Computed values

Task: estimate the PBEsol result for Ba₃PtO₄ (I4/mmm, tetragonal) ((001) in-plane biaxial strain of +1%, no out-of-plane cell relaxation).
Answer: computed band gap 1.73 eV

Q: What does vdW-DF3-opt1 give for Mg₃Hf₃Ir₃In₂Ga (Imm2, orthorhombic) (remark: doubtful: it includes the strain energy of another functional's geometry)?
A: The energy of mixing from MgHfIrIn and MgHfIrGa in the F-43m structure is 1.519 meV/atom.

Task: estimate the LDA result for ordered InSe₀.₅S₀.₅ (R3m, rhombohedral).
Answer: computed band gap 0.00 eV

Q: What does PBEsol give for TaRhNi₄ (F-43m, cubic) (-0.75% biaxial strain parallel to (001)) (remark: without LO-TO splitting)?
A: The top optical phonon is 448 cm⁻¹.